Computed values

optB88-vdW//rev-vdW-DF2 predicts that the reaction Rh(Me-amd)(CO)2* → Rh(Me-amd)(CO)* + CO* on Rh(111) precovered with 5.7 NH per nm² (1.57 nm² cell, Me-amd: N,N'-dimethylacetamidinate) (remark: the same calculation in rev-vdW-DF2 missed its lab check on clean surfaces' barriers) has an activation barrier from the adsorbed reactant of 0.28 eV, an energy of the transition state relative to the gas-phase reactant of -2.11 eV and an energy of the transition state less that on the clean surface, both relative to the gas of 1.18 eV.